Simulation summary

| compound | symmetry | case | method | remark | result |
|---|---|---|---|---|---|
| p(2×2) asymmetric-dimer reconstruction of clean Ge(100) | - | O atom (bonded to C, and to Ge of the surface; accepting an H bond from O) of intact adsorbed acetylacetone (enol), coverage 0.78 per nm² | r²SCAN+rVV10 | - | bond distance R(O–C) 1.36 angstrom; adsorbate–substrate bond distance d(O–Ge) 1.87 angstrom; H-bond distance as acceptor, measured to the H on the donor O 2.09 angstrom; perpendicular height above the outermost heavy atom of the adsorbate-free substrate 1.3 angstrom |
| short-circuited WN(0001)/Hf0.5Zr0.5O2(111)/WN(0001) capacitor with a polar Pca2_1 film and N-terminated electrodes | - | 6 cation planes thick, ordered alloy, NiAs-type WN strained to fit the film, abrupt single-domain model, polarization counted from cubic fluorite | r²SCAN+rVV10 | the same calculation in HSE06 missed its lab check; an electrode reconstructed | conduction-band offset from the electrode Fermi level (P away from the interface) 1.82 eV; n-type Schottky barrier with polarisation pointing towards the interface 2.41 eV; Schottky barrier for holes ΦBp (P away from the contact) 2.76 eV; hole barrier Φh at the interface with positive bound polarization charge 2.18 eV |
| Hf2Ni2Sn | P42/mnm, No. 136 | r2SCAN structure | LAK + Boltzmann transport with a constant relaxation time | the same calculation in r2SCAN missed its lab check on Hall coefficients for a constant mean free path; the mean Hall coefficient's sign depends on the scattering that is assumed | ordinary RH at 295 K (H ∥ a, low-field limit, negative if electron-like) 3.96 ×10⁻¹⁰ m³/C; low-field ordinary Hall coeff. (295 K, B ∥ c, n-type negative) 20.5 ×10⁻¹⁰ m³/C; directional mean of the ordinary Hall coefficient for ωcτ ≪ 1 at 295 K (RH < 0 for electrons) 9.46 ×10⁻¹⁰ m³/C |
| bare Ir(111) surface | - | surface Ir atom (bonded to H and 9 Ir; 0.1 Å above the adsorbate-free surface's top heavy atom) beside intact adsorbed SiH(NMe2)3, coverage 0.98 per nm² | r²SCAN on r²SCAN+rVV10 geometries | at best metastable, as a reacted form is lower | Bader charge on Ir in the ground state -0.03 e; q_Bader(Ir) with the core hole (hole charge included) -0.18 e |
| otherwise Cl-covered Si(001)-2×1 | - | reaction Cl* + H* → HCl(g) (recombinative desorption) at the two atoms of one dimer (Si-Cl and Ge-H), 2.36 nm² cell | transition-state theory on ωB97M-V//r²SCAN+rVV10 with a CCSD(T) cluster correction | r2SCAN+rVV10 missed its lab check on barriers; the products lie above the transition state | log10 of the rate coefficient for crossing the barrier, in s⁻¹, at 400 °C -3.4; log10 of the rate coefficient for crossing the barrier, in s⁻¹, at 600 °C 0.5; log10 of the rate coefficient for crossing the barrier, in s⁻¹, at 800 °C 2.9; log10 of the rate coefficient for crossing the barrier, in s⁻¹, at 1000 °C 4.5 |
| Mo3Al | Pm-3n, No. 223 | 0.2 at.% excess Mo | r²SCAN + dilute-defect thermodynamics | this method missed its lab check on diffusion in compounds; a lower path may exist | Q_eff for diffusion via divacancies at 300 °C, E_f + Em 7.33 eV |
| CaF2(111) | - | ligand transfer F* + Al(CH3)3 → CH3* + AlF(CH3)2, which hands CH3 to a top Ca atom (originally bonded to 7 F), 1.52 nm² cell | r²SCAN+rVV10 | not checked against measurements; the ligand ends on another atom | energy of reaction between the separated reactants and the separated products 1.08 eV |
| LaGa2 | P6/mmm, No. 191 | r2SCAN structure | DFT (PBEsol) | the lattice has imaginary phonons at 295 K in one or more functionals | specific Sharvin conductance, (0001) plane 0.363 ×10¹⁵ S/m²; specific Sharvin conductance, (10-10) plane 0.457 ×10¹⁵ S/m²; specific Sharvin conductance, (11-20) plane 0.458 ×10¹⁵ S/m²; specific Sharvin conductance, (10-11) plane 0.441 ×10¹⁵ S/m² |
| elementary step SiHOCH(CH2N(CH3)2)(CH3)* → SiH* + dmap* over Cu(111) | - | dmap: 1-dimethylamino-2-propoxide | rev-vdW-DF2 | - | stretched O-Si bond length in the TS geometry (bond breaking) 2.65 angstrom; TS imaginary mode frequency with a frozen slab (absolute value) 60 cm-1; net adsorbate charge at the transition state from Bader analysis -0.24 e; change in forward activation energy on including zero-point energy -0.04 eV |
| quartz (SiO2) | P3221, No. 154 | Ga_Si–H_i pair, net spin 1 μB at charge +1 and 0 μB at charge 0 | HISS | from an extrapolated curve; such values missed their lab check | relaxation energy in charge state +1, from the equilibrium geometry of charge state 0 1.38 eV; Huang-Rhys parameter for charge state +1, from the relaxed geometry of charge state 0 31 |
| a-Ga-Zn-O (cation ratio Ga:Zn = 1:1) | - | O atom (bonded to 3 Ga; 3.51 Å from the defect) at interstitial H (charge -1; as H on metal; nearest metals Zn at 1.6 Å, Ga at 2.2 Å, Ga at 2.4 Å, Ga at 2.9 Å and Ga at 3.0 Å) | r2SCAN meta-GGA | such values missed their lab check; a learned potential made the glass; usually not the lowest form at this charge | ¹⁷O quadrupole coupling C_Q (eQV_zz/h) 4.16 MHz; quadrupole asymmetry parameter η 0.54 |
| pristine RuAl (110) facet | - | surface Ru atom (bonded to 6 Al and 4 Ru, and to 2 C and Co of the adsorbate; 0.3 Å above the adsorbate-free surface's top heavy atom; one of 2 alike) beside intact adsorbed CoCp2, coverage 1.00 per nm² | RPBE ΔSCF on r²SCAN+rVV10 geometries | its lab check passed, but had no case like this; partly dissociated, with a bond stretched by over 18%; at best metastable, as a reacted form is lower | EB(Ru 3d5/2) − EB(substrate Ru 3d5/2) 0.43 eV |
| GaN | - | F_N center, charge +1, spin 1/2, about Cs symmetry, nucleus: Ga with 3 N at 1.95 Å, with the most spin | DD-PBE0 on HSE06 geometries | this charge is never the stable one | ⁶⁹Ga quadrupolar coupling constant CQ 32.2 MHz; local spin population from Voronoi analysis 0.347 electrons |
| Co(CO)3(NO) adsorbed on the Al/Co-terminated CoAl(110) surface | - | - | rev-vdW-DF2 | some starts fell apart, so it may be short-lived | ΔE_ZPE,ads -0.05 eV; net Bader charge of the adsorbate -2.07 e; Δφ on adsorption at 0.91 nm² per adsorbate 0.64 eV; highest adsorbate normal-mode frequency (harmonic approximation) 2020 cm-1 |
| Pt3Bi2S2 | I213 | r2SCAN structure | DFT (PBEsol) | - | specific Sharvin conductance, (001) plane 0.206 ×10¹⁵ S/m²; specific Sharvin conductance, (110) plane 0.205 ×10¹⁵ S/m²; specific Sharvin conductance, (111) plane 0.209 ×10¹⁵ S/m² |
| F-covered Al(110) at a coverage of 8.9 F atoms/nm², starting from the clean surface | - | removal of one surface atom as AlF3(g), 0.90 nm² cell | r²SCAN+rVV10 | not checked against measurements; a rebuilt layer, which a real surface needn't reach; an upper bound | removal energy of the most easily removed site found, with surface species providing any ligands 2.29 eV |
| amorphous In-Ga-Zn oxide (In:Ga:Zn = 1:1:4) | - | Zn atom (bonded to 4 O; 3.66 Å from the defect) at an O vacancy holding one H (charge -1; as H on metal; the missing O was bonded to 2 Ga and 1 Zn; nearest metals Ga at 1.8 Å, Zn at 1.9 Å, Ga at 2.7 Å, Ga at 3.1 Å and Ga at 3.4 Å) | r2SCAN meta-GGA | such values missed their lab check; a learned potential made the glass; it may ionize in a larger cell; metals trap two of the electrons, and in HSE06 such forms are almost never as stable as charge +1 | ⁶⁷Zn C_Q 22.6 MHz; quadrupole asymmetry parameter η 0.46 |
| gaseous SiCl2(OMe2)⁺ | - | doublet, cation of: dichloro(dimethyl ether)silicon | ωB97X-D3(BJ) | - | zero-point energy 2.366 eV |
| a-Ga-Zn-O (cation ratio Ga:Zn = 1:5) | - | Zn atom (bonded to 4 O; 2.58 Å from the defect) at interstitial H (charge +1; as a hydroxyl; nearest metals Zn at 2.4 Å, Zn at 2.6 Å, Zn at 2.6 Å, Zn at 2.6 Å and Zn at 2.7 Å) | r2SCAN meta-GGA | such values missed their lab check; a learned potential made the glass | ⁶⁷Zn C_Q 19.5 MHz; quadrupole asymmetry parameter η 0.41 |
| non-defect O atom near the interface of a-In3GaZn2O8 with an a-Al2O3 overlayer | - | 0.6 Å into the amorphous In3GaZn2O8 from interface 2, total charge +1, reaction: O-H → H on another O, sought towards the channel's middle | r²SCAN + harmonic transition-state theory | one path at one site in one model; only H's modes are counted; no tunnelling; not checked against measurements | forward-rate isotope ratio, H over D, at T = 125 °C 3.4; forward-rate isotope ratio, H over D, at T = 400 °C 2.2; kr,H/kr,D at 125 °C 3.5; kr,H/kr,D at 400 °C 2.3 |
| gaseous Mg(SiH3)Cl | - | - | PBE0-D3(BJ) | - | r(Mg-Si) between the central atom and the ligand 2.554 angstrom; r(Mg-Cl) between the central atom and the ligand 2.190 angstrom; IAO charge on the central Mg 1.35 e; QTAIM charge on the central Mg 1.52 e |
| gaseous ICl3⁻ | - | doublet, anion of: iodine trichloride | ωB97X-D3(BJ) | - | length of the shortest bond between central I and ligand Cl 2.497 angstrom; largest I–Cl separation between centre and ligand 2.766 angstrom; θ_min(Cl–I–Cl) 92 degrees; largest chlorine–iodine–chlorine bond angle 177 degrees |
| amorphous Si3N4 surface with 4.3 NH2 nm⁻² and 4.3 NH nm⁻² | - | reaction N-H* + GeCl4 → N-GeCl3* + HCl, 1.16 nm² cell, gas at 10 Pa | transition-state theory on rev-vdW-DF2//r²SCAN+rVV10 | this method missed its lab check on sticking probabilities; includes a surface proton's move; its edge-sharing tetrahedra may be unusually reactive; one patch of a glass that a learned potential made; the adsorbed by-product has given its proton to another atom; the slab has a lower form | log10 of the net rate per site in s⁻¹ at 150 °C, for this reaction in the absence of competing ones 1.7; log10 of the net rate per site in s⁻¹ at 250 °C, for this reaction in the absence of competing ones 1.2; log10 of the net rate per site in s⁻¹ at 350 °C, for this reaction in the absence of competing ones 0.9; log10 of the net rate per site in s⁻¹ at 450 °C, for this reaction in the absence of competing ones 0.7 |
| reaction Al(CH3)2Cl* → Al(CH3)2* + Cl* on Al-terminated θ-CuAl2(001) precovered with 2.2 acac per nm² | - | 1.83 nm² cell, acac: acetylacetonate | optB88-vdW//rev-vdW-DF2 | the same calculation in rev-vdW-DF2 missed its lab check on clean surfaces' barriers; the layer has a lower arrangement that the search missed; the saddle has no imaginary mode on a rigid slab; the surface itself rearranges; it binds differently on the clean surface; the clean surface's cell may differ in width | coverage-induced shift of the transition-state energy from its clean-surface value, both relative to the gas phase -0.01 eV |